Calculated properties

## UPO (P4/nmm)
BEEF-vdW results
maximum atom-resolved spin moment: 2.359 μB